First-principles data

otherwise H-passivated (111) surface of Si, band of the Si-Si stretch of SiH bonded to two Cl and Si (mixed with the motion of the slab's own bonds; symmetric Si-Cl stretch of Cl bonded to Si; one mode per cell) at the reacting site after the step SiH2Cl2(g) → SiHCl2* + H* (at two neighbouring top atoms (bare Si and bare Si)), 1.2 nm² surface cell
functional: rev-vdW-DF2
remark: not checked against measurements; the product may have lower forms; less sure, as it couples to atoms that were held
IR intensity per cell from the dynamic dipole normal to the surface: 2.2 km/mol